r2SCAN predicts that InGa3Al4N2P6 (Cm) (+2.4% shear strain between [100] and [010]) has a mean nearest-neighbour (NN) spacing of 2.235 Å, a shortest Al nearest-neighbour distance of 2.312 Å and a longest Al bond length in the first coordination shell of 2.372 Å.
r2SCAN predicts that HfSiC2 (R3m) (+2.25% uniaxial strain along [0001], other dimensions held) has a mean nearest-neighbour (NN) spacing of 2.003 Å, a shortest Si nearest-neighbour distance of 1.907 Å and a longest Si bond length in the first coordination shell of 2.004 Å.
HSE06 predicts that TlKMg2Cs2Te4 (#8) (+3% shear, axes [100] and [010]) has a mean nearest-neighbour (NN) spacing of 3.101 Å, a shortest K nearest-neighbour distance of 3.355 Å and a longest K bond length in the first coordination shell of 3.975 Å.
r2SCAN+D3(BJ) gives 4Hc-TaSe2 (+4.5% shear, axes [11-20] and [0001]) a mean nearest-neighbour (NN) spacing of 2.589 Å, a shortest Se nearest-neighbour distance of 2.587 Å and a longest Se bond length in the first coordination shell of 2.599 Å.
r2SCAN predicts that SnLu2O (#129) (+4.5% [110] uniaxial strain, lateral dimensions fixed) has a mean nearest-neighbour (NN) spacing of 2.478 Å, a shortest O nearest-neighbour distance of 2.233 Å and a longest O bond length in the first coordination shell of 2.326 Å.
PBEsol predicts that PdPtFe4 (#216) (moments aligned ↑↑↓↓) has a mean nearest-neighbour (NN) spacing of 2.485 Å.
r2SCAN predicts that Ga4Ag3PdSrBa (#24) (+4.5% [001] uniaxial strain, lateral dimensions fixed) has a mean nearest-neighbour (NN) spacing of 2.809 Å, a shortest Pd nearest-neighbour distance of 2.597 Å and a longest Pd bond length in the first coordination shell of 2.599 Å.
r2SCAN predicts that lapieite (NiCuSbS3) ((001) biaxial strain, ε_∥ = +1%, ε_⊥ = 0) has a mean nearest-neighbour (NN) spacing of 2.284 Å, a shortest Cu nearest-neighbour distance of 2.279 Å and a longest Cu bond length in the first coordination shell of 2.295 Å.
PBEsol predicts that AlPd2Mn (#139) (cell parameters taken from MnPd2Ga) has a mean nearest-neighbour (NN) spacing of 2.673 Å and an average Al-site bond length (12 nearest neighbors) of 2.714 Å.
r2SCAN gives CdZnCu4Si2S4Se4 (#1) (+1% [010] uniaxial strain, lateral dimensions fixed) a mean nearest-neighbour (NN) spacing of 2.265 Å, a shortest S nearest-neighbour distance of 2.142 Å and a longest S bond length in the first coordination shell of 2.549 Å.
HSE06 gives Zn5Cd3S6Te2 (#156) ((0001) biaxial strain, ε_∥ = +1.6%, ε_⊥ = 0) a mean nearest-neighbour (NN) spacing of 2.453 Å, a shortest Te nearest-neighbour distance of 2.610 Å and a longest Te bond length in the first coordination shell of 2.841 Å.
r2SCAN gives ordered Si0.5Ge0.5 (#82) (cell parameters taken from SiSn) a mean nearest-neighbour (NN) spacing of 2.571 Å and an average Ge-site bond length (4 nearest neighbors) of 2.614 Å.